First-principles data

SnGeS₂Se₂, nanosheet by rSCAN (remark: doubtful: it includes the strain energy of another functional's geometry) => formation energy -0.29 eV per atom
K3NiSi2O7 [P63/mmc] by PBE+U => volume 14.7 Å³ per atom
Na2MnGe2O6 [Fdd2] by DFT (r2SCAN) => net magnetic moment 0.45 μB per atom
SnSb2Te4, sheet by hybrid DFT (HSE06) => calculated band gap 0.81 eV
rhombohedral lanthanum yttrium aluminum oxide LaYAl₂O₆ [R32] by WC => volume 10.5 Å³ per atom
tetragonal lithium scandium cobalt hydride LiScCoH₅ [P4/nmm] by DFT (PBE) => formation energy -0.40 eV per atom
rock-salt HfN [Fm-3m], +2.4% biaxial strain in the (111) plane by DFT (PBEsol) => density of states within about 0.2 eV of the Fermi level 0.303 states/eV per atom, mean Fermi velocity 10.73 10⁵ m/s, mean in-plane stress, positive in tension 10.57 GPa
rock-salt NbC, biaxially strained by -4.5% in the (111) plane by MACE-MPA-0 (machine-learned potential) => lowest optical phonon at the zone centre (negative if imaginary) 480.3 cm⁻¹